With DD-RSH-CAM, we obtain for ruthenium in an interstitial position in sinoite (Si2ON2) (remark: a lower state may be missing; less sure for a partly filled d or f shell; a charge may not be stable; the host's gap may be too wide; this method missed its lab check) a donor level (+/0) above Ev of 5.08 eV, a donor level (+/0) below Ec of 3.02 eV, an acceptor level (0/-) above Ev of 5.21 eV and an acceptor level (0/-) below Ec of 2.90 eV.